When the (010) surface of PdNiSn4 (space group P21/c) (10.4 Å film) is calculated with hybrid DFT (HSE06) (remark: doubtful: the cells may differ in a second way, such as a distortion that only some of them made, so their differences needn't come from the stated change), the electronic DOS in a window of about ±0.2 eV centered on the Fermi energy is 0.279 states/eV per atom.